- Cs2HfF6 (space group P-3m1, trigonal), gap: HSE06, wavelength: 589, thickness: 500: DFT-r2SCAN calculated Kane energy of the transition across the least direct gap 0.64 eV
- KBaGeP2 (space group Fmmm, orthorhombic): r2SCAN+rVV10 calculated Kane energy of the transition across the least direct gap 0.25 eV
- Al3AsS3 (space group Pmm2, orthorhombic), gap: HSE06, wavelength: 589, thickness: 500: DFT-r2SCAN calculated Kane energy of the transition across the least direct gap 0.09 eV
- Nb3O7F (space group Cmm2): DFT-r2SCAN calculated Kane energy of the transition across the least direct gap 0.02 eV